Formula & System & Functional & Remark & lg(k/s⁻¹) per bond from Eyring theory at 80 °C and c(etchant) = 1 mol/L \\
\hline
reaction of the OH⁻ anion with Ti(OH)$_{3}$–OTi(OH)$_{3}$ (model compound for TiO$_{2}$) that cleaves the Ti–O linkage in water & hydrolytic pathway, 1 M etchant, 4 added explicit waters & r2SCAN-D4/SMD//B3LYP-D4 & this method missed its lab check; the change with temperature is unreliable; the metal has fewer neighbors than in many solids, so may react far more easily than its film; the metal may hold too few waters; ωB97M-V's barriers on metals are below measured ones; forms with a further bridge, which can be much lower, were left out & 6.6 \\